Simulation summary

* the reaction CHCH2CCCHCHC* + O* → CHCHCCCHCHC* + OH* on Ir(211): harmonic transition-state theory on rev-vdW-DF2 (remark: this method missed its lab check on barriers) log10 of the forward rate constant in site⁻¹ s⁻¹ at 200 °C and unit coverages 3.6, log10 of the forward rate constant in site⁻¹ s⁻¹ at 300 °C and unit coverages 5.2, log10 of the forward rate constant in site⁻¹ s⁻¹ at 400 °C and unit coverages 6.4, base-10 logarithm of the per-site reverse rate constant in s⁻¹ at 300 °C and unit coverages 4.5
* O vacancy with 2 La occupying the place of 2 neighboring Hf in the interfacial region of amorphous HfO2 on amorphous In2O3, 5.4 Å deep in a-HfO2, measured from interface 1: TASK (remark: one site in one model; the same calculation in HSE06 missed its lab check) +2/0 CTL referenced to the VBM of amorphous In2O3 0.48 eV
* 5-layer stack of BN in Ab Bc Ca Ac Cb stacking, atomic planes listed from the bottom, A/B/C for anions and a/b/c for cations: r2SCAN+rVV10 (remark: not checked against measurements) site-averaged electrostatic potential difference φ_2 − φ_1 (layers indexed bottom to top) 143.1 mV, areal density of electrons transferred upward from layer 1 to layer 2 -3.27 ×10¹² cm⁻², site-averaged electrostatic potential difference φ_3 − φ_2 (layers indexed bottom to top) 125.3 mV, areal density of electrons transferred upward from layer 2 to layer 3 -3.23 ×10¹² cm⁻², site-averaged electrostatic potential difference φ_4 − φ_3 (layers indexed bottom to top) 2.8 mV, areal density of electrons transferred upward from layer 3 to layer 4 0.02 ×10¹² cm⁻²
* Si0.5Ge0.5(100)-(2×1), with one Cl on each dimer atom, etch step (*Ge)2SiCl2 + HCl(g) → (*Ge)SiCl3 + *GeH (HCl breaking the Si-Ge back bond; once the site has reacted with 1 Cl2), at the Si that starts bonded to Cl at 2.03, Cl at 2.09, Ge at 2.37 and Ge at 2.43 Å, whose 2.37 Å bond breaks, 1.22 nm² cell: RPBE//r2SCAN+rVV10 (remark: r2SCAN+rVV10 missed its lab check on barriers; a lower path may exist; includes the strain of a crowded layer; one random arrangement of the alloy; other bonds change too) barrier height ΔE‡ above the adsorbed pre-reaction complex 2.06 eV, energy of the transition state with respect to the infinitely separated reactants 2.15 eV, ΔE‡_rev 1.61 eV, E_a,overall (largest value of later-state energy minus earlier-state energy) 2.15 eV
* w-Al0.75Sc0.25N with 2.08% of the anion sites occupied by C and 2.08% by O, fully relaxed, single Al36Sc12CN46O SQS, single domain: hybrid DFT (HSE06) (remark: not checked against measurements) C11 334 GPa, C12 152 GPa, C13 128 GPa, C33 239 GPa, C44 110 GPa
* Ta2AlC (space group No. 194), Cu_Al: RPBE on r2SCAN geometries (remark: not checked against measurements) solution energy of Cu relative to bulk Cu and bulk Al 0.80 eV
* 4H-SiC (space group P63mc), vacancy of Si next to a vacancy of Si, on the hexagonal site of Si and the hexagonal site of Si, net spin 6 μB at charge -2 and 5 μB at charge -3, in a metastable form at charge -2: DD-r2SCAN (remark: the same atoms are lower as another defect; the spin is unsure; the pair isn't bound at some charges; such values missed their lab check) luminescence band width at 0 K for capture of an electron by the defect with charge -2 0.33 eV, luminescence band width at 0 K for capture of a hole by the defect with charge -3 0.33 eV
* self-standing TiO2(001) film of 4 cationic layers derived from the bulk brookite structure, indices based on a 9.2 × 5.4 × 5.1 Å unit cell, bare surfaces: r2SCAN+rVV10 (remark: not checked against measurements) surface stress component parallel to the 5.44 Å lattice vector (positive = tensile) 1.80 N/m, surface stress perpendicular to the 5.44 Å cell edge (tensile positive) 1.40 N/m, magnitude of the surface shear stress along the 5.44 Å cell edge 0.01 N/m
* a-SiO2 (4.1 Si-CH3/nm²), O atom (in a molecule with no bond to the surface; bonded to H and S; donating an H bond to O) of intact adsorbed MeSO3H, adsorption density 0.69 nm⁻²: r2SCAN ΔSCF on r2SCAN+rVV10 geometries (remark: its lab check passed, but had no case like this; one small patch, and a learned potential made the glass) O 1s BE (vs. E_vac of the adsorbate-free surface, one-point calibration to experiment) 538.29 eV, binding energy offset of the oxygen 1s photoemission peak from the substrate's own peak 0.96 eV, initial-state contribution to the O 1s core-level shift relative to the substrate peak 0.76 eV, O 1s final-state shift vs. the substrate line 0.20 eV
* EI fragmentation RuF2(NH2) + e⁻ → [NH2]⁺ + RuF2 + 2e⁻ (gas phase): B2GP-PLYP-D3(BJ)//ωB97X-D3(BJ) (remark: not checked against measurements; a ground state's spin is unsure) thermochemical threshold at 0 K 13.18 eV
* O dangling bond (backed by two Hf) near the interface of amorphous HfO2 on monolayer WSe2, 1.6 Å deep in a-HfO2, measured from interface 1: HSE06+D3(BJ) (remark: one site in one model; one charge is only metastable; this method missed its lab check) E_t − E_V (0/-1, ML WSe2) -0.89 eV
* SnNb3S6 (space group No. 182), r2SCAN lattice parameters and atomic positions: HSE06 + Boltzmann transport with a constant mean free path (remark: the same calculation in r2SCAN missed its lab check; so anisotropic that a polycrystal's value can lie far from the mean) Hall carrier density at 295 K from the absolute value of the average Hall coefficient 0.573 ×10²² cm⁻³, Hall mobility at 295 K divided by the mean free path in nm 2.91 cm²/(V s)
* amorphous In-Ga-Zn oxide (In:Ga:Zn = 4:2:3), O atom (bonded to 2 In and 1 Ga; 2.92 Å from the defect) at interstitial H (charge +1; as a hydroxyl; nearest metals Zn at 2.3 Å, Zn at 2.4 Å, Zn at 2.4 Å, In at 2.5 Å and Ga at 3.0 Å): HSE06 on r2SCAN geometries (remark: such values missed their lab check; a learned potential made the glass) ¹⁷O QCC (C_Q) 5.29 MHz
* gaseous Mo(NtBu)F⁻, anion of: (tert-butylimido)fluoromolybdenum: ωB97M-V//ωB97X-D3(BJ) GS spin multiplicity 3
* O at the Σ3 symmetric tilt boundary with (111) boundary plane and [1-10] tilt axis in fcc Cu, 1 solute atom per 0.66 nm²: DFT-PBEsol (remark: the same calculation in r2SCAN missed its lab check) ΔE_seg for the lowest-energy segregation site, bulk Cu interstitial reference (negative = attractive) -0.09 eV
* SiCl4 adsorbed on Si-terminated IrSi(011) (axes b < a < c): optB88-vdW//rev-vdW-DF2 (remark: the same calculation in rev-vdW-DF2 missed its lab check) surface binding energy of the adsorbate, E_b (negative if bound) -0.55 eV, formation energy relative to HCl(g), SiH4(g) and H2(g) -3.80 eV
* gas-phase reaction TiCl4 + HCOOH → Ti(HCOO)Cl3 + HCl: PW6B95-D3(BJ) on a saddle from the learned potential OrbMol-v2 (remark: not checked against measurements; DFT didn't confirm this saddle) electronic energy of the singlet transition state relative to the separated reactants 19.3 kJ mol⁻¹
* amorphous Al2O3 with 7.2 OH per nm², WCl5 adsorbed on a full inhibitor layer of acetic acid (bound by AcOH + OH* → C2H3O2* + H2O; 5.4 per nm²), 1.11 nm² cell, gas at 10 Pa: transition-state theory on HSE06-D3(BJ)//r2SCAN+rVV10 (remark: not checked against measurements; one patch of a glass that a learned potential made; the reference layer relaxed to a lower form; the slab has a lower form; with estimated vibrations) log₁₀ of the equilibrium fractional surface coverage of the undissociated molecule at 400 °C, reactions excluded -4.6
* gas-phase reaction Si(iBu)Cl3 → SiCl3 + iBu: r2SCAN-D4//PBE0-D3(BJ) bond dissociation energy at 298 K (as an enthalpy) 344.6 kJ mol⁻¹
* N on O's site in amorphous In-Zn oxide (In:Zn = 1:2), at an O site originally bonded to Zn at 1.88 Å, In at 2.03 Å, In at 2.05 Å, Fermi level at the conduction band minimum, against ½N2 and ½O2: hybrid DFT (HSE06) (remark: a learned potential made the glass; not checked against measurements, and a related check on crystals missed; a single hole may be bound too weakly; one site in one model) formation energy at charge 0 4.58 eV
* aqueous [Cu(H2NSO3)(H2O)3], roughly tetrahedral, singlet, ligand bound by 1 amide N; ligand, in any protonation state: sulfamate: ωB97M-V/SMD//B3LYP-D4 with no outer waters Wiberg bond order from Cu to the ligand's amide N 0.19, minimum Cu–water Wiberg bond order 0.07, greatest Cu–O_w Wiberg index among the water ligands 0.15
* ordered Hf0.5Zr0.5O2 (space group No. 7), S_O, alloy with ordered site occupancies, energetically preferred defect structure taken separately for each charge: hybrid DFT (HSE06) (remark: not checked against measurements) ΔE^f (q = 0, hydrostatic, ΔV/V_0 = -1.5%) 190 meV, ΔE^f (q = 0, hydrostatic, ΔV/V_0 = +1.5%) -187 meV, E_form(ε_biax = -2%) − E_form(ε_biax = 0), (001) plane, q = 0 457 meV, E_form(ε_biax = +2%) − E_form(ε_biax = 0), (001) plane, q = 0 -418 meV, ΔE^f (q = 0, σ ∥ [100], ε = -1%) 74 meV, ΔE^f (q = 0, σ ∥ [100], ε = +1%) -70 meV
* bixbyite In2O3, W_In, charge +3, on the In site with 6 O at 2.13 to 2.23 Å, atom: In with 6 O at 2.13 to 2.40 Å, 3.4 Å from the defect: HSE06 ΔSCF on r2SCAN geometries (remark: such values missed their lab check, which had only other elements) indium 3d core-electron binding energy minus its value at the same site in the defect-free lattice 1.26 eV, In 3d binding energy minus its site-averaged value in the defect-free lattice 1.21 eV
* beta-Ga2O3 (space group No. 12), Se_O, 4i site, CN = 3 (Ga), mean d = 1.91 Å: r2SCAN with HSE06 band edges (remark: the host's gap may be too narrow) ε(2+/0) − E_v 1.62 eV, E_c − ε(2+/0) 2.57 eV